DFT results

AuCuSn2 (Imm2), -1.5% uniaxial strain along [010]; GGA-PBE; calculated VBM–CBM gap: 0.00 eV